Computed values

r2SCAN gives Hf$_{0.5}$Zr$_{0.5}$O$_2$:Sn (Pca2₁, Sn on 6.25% of cation sites) (clamped to the polar phase's (001) plane at -2% biaxial strain, in its own lowest orientation, one quasi-random Hf15Zr15Sn2O64 cell) (remark: not checked against measurements) a smallest pseudocubic lattice constant of 4.946 angstrom, a pseudocubic lattice parameter b$_{pc}$, with a$_{pc}$ ≤ b$_{pc}$ ≤ c$_{pc}$ of 5.170 angstrom and a largest pseudocubic lattice parameter of 5.295 angstrom.
binary-encounter-Bethe (BEB) theory on G0W0 levels//ωB97X-D3(BJ) predicts that gaseous RuF (name: ruthenium monofluoride) (remark: not checked against measurements) has a total electron-impact ionization cross section Q$_{ion}$(50 eV) of 7.98 Å², a total electron-impact ionization cross section Q$_{ion}$(70 eV) of 8.47 Å², a total electron-impact ionization cross section Q$_{ion}$(100 eV) of 8.42 Å², a total electron-impact ionization cross section Q$_{ion}$(200 eV) of 7.05 Å², a total electron-impact ionization cross section Q$_{ion}$(500 eV) of 4.36 Å² and a total electron-impact ionization cross section Q$_{ion}$(1000 eV) of 2.70 Å².
HSE06 on r²SCAN geometries predicts that a Zn atom (with a share of the trapped electrons; neighbours O at 1.98, 1.98 and 2.12 Å; nearest metal Zn at 2.50 Å; 2.16 Å from the defect) at an O vacancy holding one H (charge -1; as H on metal; the missing O was bonded to 1 In and 3 Zn; nearest metals Zn at 2.2 Å, Zn at 2.2 Å, Zn at 2.2 Å, In at 2.3 Å and Zn at 2.7 Å) in amorphous ternary oxide containing indium and zinc in a mole ratio of 1 to 1 (remark: such values missed their lab check; a learned potential made the glass; it may ionize in a larger cell; metals trap two of the electrons, and in HSE06 such forms are almost never as stable as charge +1) has a ⁶⁷Zn NQCC (C_Q) of 20.5 MHz and an electric field gradient asymmetry parameter of 0.29.
HSE06+rVV10 on r²SCAN+rVV10 geometries gives single Re atom on freestanding 1T-TiS$_2$ monolayer with one S vacancy in the top S layer (remark: not checked against measurements; a trap on the path costs more to leave) an activation energy for passing through the sheet from above, starting from the landing site of 0.30 eV and an E$_a$ for penetration of the sheet from below, from the landing site of 0.62 eV.